Calculated properties

PBEsol gives AgCu5 (space group Amm2) a ΔEf of 0.08 eV/atom.
r2SCAN gives the (001) surface of Sb5Se8 (space group F-43m) (5.8 Å film) a γ_surf of 0.10 J/m².
AM05 predicts that the point defect V_Rh× (site 2 of 2) in ordered W₀.₅Mo₀.₅Rh (space group Pmm2, no. 25) (32-site supercell) has a DOS near EF (about ±0.4 eV) of 0.810 states/eV per atom.
r2SCAN+D3(BJ) predicts that an isolated sheet of MnCoO₄ (space group C2/m, no. 12) (2 monolayers) has a magnetization M of 0.67 μB/atom.
PBEsol gives MgPt₂Ga (space group I4/mmm, no. 139) a DOS near EF (about ±0.4 eV) of 0.244 states/eV per atom.
LDA predicts that Hf2TaSSe5 (space group Cm) has a DOS near EF (about ±0.2 eV) of 0.333 states/eV per atom.
r2SCAN gives the point defect Se_Br in Cs₃Cl₂Br (space group P-3m1, no. 164) (1 out of 4) (remark: doubtful) a maximum local spin moment of 0.872 Bohr magnetons.
r2SCAN predicts that Zr₈CN₂(010) surface (space group C2/m, no. 12) (3.8 Å thick) has an avg. NN distance rNN of 2.130 Å, a film thickness t from the outermost nuclear positions of 3.014 Å and a minimum interatomic distance of 2.070 Å.